gas-phase conversion of TiF4 to TiF3I via protonolysis by HI with release of HF by transition-state theory with Eckart tunneling on PW6B95-D3(BJ)//ωB97X-D3(BJ) (remark: the same calculation in ωB97M-V missed its lab check on rates) -> log₁₀ of the rate coefficient in cm³ molecule⁻¹ s⁻¹ at 100 °C in the high-pressure limit -22.1, log₁₀ of the rate coefficient in cm³ molecule⁻¹ s⁻¹ at 200 °C in the high-pressure limit -20.1, log₁₀ of the rate coefficient in cm³ molecule⁻¹ s⁻¹ at 300 °C in the high-pressure limit -18.8, log₁₀ of the rate coefficient in cm³ molecule⁻¹ s⁻¹ at 400 °C in the high-pressure limit -17.8
reaction Ru(cymene)(tmm)* → Ru(tmm)* + cymene* on Ru(0001), cymene: p-cymene, tmm: trimethylenemethane by RPBE//rev-vdW-DF2 (remark: DFT didn't follow the whole path; the saddle is mainly another motion than the bond's breaking; the reactant is unbound in this method, so this means little) -> forward barrier Ea,fwd, referenced to the adsorbed reactant 0.69 eV